HfNb2TaC4 [P2/m, no. 10] / DFT-r2SCAN / average distance from the Ta site to its 6 nearest neighbors: 2.242 Å